Calculations on one CO molecule in amorphous SiO2 with transition-state theory on r2SCAN on r2SCAN+rVV10 geometries (remark: not checked against measurements; a learned potential made the glass; uncertain by an order of magnitude or more; a real film may be far more permeable) yield a log10 P (P in mol m⁻¹ s⁻¹ Pa⁻¹, dilute gas, 25 °C, median of 5 cells) of -33.0, a log10 P (P in mol m⁻¹ s⁻¹ Pa⁻¹, dilute gas, 200 °C, median of 5 cells) of -26.6, a log10 P (P in mol m⁻¹ s⁻¹ Pa⁻¹, dilute gas, 400 °C, median of 5 cells) of -23.2 and a log10 P (P in mol m⁻¹ s⁻¹ Pa⁻¹, dilute gas, 900 °C, median of 5 cells) of -19.7.